r2SCAN+SOC predicts that an atomically thin sheet of SnCuO₂ [P4mm] (number of layers: 1) (remark: doubtful) has a workfunction of 5.06 eV.

PBE+D3(BJ) gives an atomically thin sheet of MoW₂S₅Te [Cm] (number of layers: 1) a mean nearest-neighbour distance of 2.437 Å, a thickness d from the bottommost to the topmost atom of 3.580 Å, a lattice constant a of 3.217 Å and a lattice constant b of 16.60 Å.

DFT (PBEsol) gives a neutral vacancy on the palladium sublattice in Pd₂Si [I4/mmm] (Si-rich chemical potentials, 24 atoms per supercell, biaxial ε_∥ = +1.5% in (001)) a ΔE_f of 1.12 eV.

DFT (LDA) predicts that an aluminum atom occupying a silicon lattice site (3-fold site) in Si₂CGe [R3m] (1 in every 14 substituted) (remark: doubtful: it includes the strain energy of another functional's geometry) has a ΔE_sub of -1.58 eV.

DFT (PBE) gives ordered Sn₁.₅SiGe₀.₅C₂ [P1] an enthalpy of formation of 0.48 eV atom⁻¹.

revPBE+D3 predicts that a (112̄0)-cut slab of AlAg (film thickness ~9 Å) (remark: doubtful) has a near-Fermi-level density of states (DOS, window half-width ≈ 0.2 eV) of 0.436 states/eV per atom.

HSEsol predicts that the ordered Mg₀.₅Zn₀.₅Se(101̄0) surface [R3̄m] (4.4 Å slab) has a calculated E_g of 0.89 eV.

DFT (PBEsol) predicts that Cs4HfZrBr12 [R-3m] (remark: doubtful) has a directional harmonic mean hole mass ⟨1/m_h*⟩⁻¹ of 1.225 m0.

DFT (r2SCAN) gives Al substituting for Si (next to 4 Ge) in Ge3Si2C [P3m1] (1 in 8) a near-Fermi-level density of states (DOS, window half-width ≈ 0.4 eV) of 0.128 states/eV per atom.

WC predicts that the NiCu(110) surface [P4/mmm] (7.0 Å slab) (remark: doubtful: it includes the strain energy of another functional's geometry) has an E_surf of 2.23 J/m^2.

DFT (PBEsol) gives a silver atom occupying a copper lattice site (site 1 of 5) in Cu₉Ni [P6̄m2] (3.7% Ag doping) a near-Fermi-level density of states (DOS, window half-width ≈ 0.4 eV) of 0.452 states/eV per atom, a net μ_spin per cell of 0.005 μ_B and a maximum spin magnetic moment on a single atom of 0.002 μ_B.

DFT (r2SCAN) gives α-quartz-type BeF₂ a calculated largest gap near E_F of 9.433 eV and a calculated energy gap between occupied and unoccupied states of 9.433 eV.

PBE+D3(BJ) predicts that Al substituting for Ge in SnGeS2Se2 [Pm] (1 in 4) has a lattice constant a of 5.961 Å, a lattice constant b of 3.584 Å, a c of 6.281 Å, an average nearest-neighbor distance at the 6-coordinate dopant site of 2.520 Å and a ΔV/V (per-atom volumes) of -0.305 %.

DFT (PBE) gives the (100) surface of CdHg4S5 [I-4m2] (4.2 Å film) an ionisation energy of 5.67 eV.

DFT (PBEsol) gives the ordered Ga₀.₇₅Al₀.₂₅As(112̄0) surface [R3m] (4.0 Å slab) an electron affinity χ of 3.74 eV.

DFT (PBEsol) predicts that Ta2NbGe6 [C222] has a minimum optical phonon frequency ω_min at the Γ point (imaginary modes negative) of 78.97 cm-1.